Computed values

| formula | symmetry | theory | net magnetization [Bohr magnetons per atom] |
|---|---|---|---|
| YMn2GaZr2N6 | Cm, #8 | r2SCAN | 0.00 |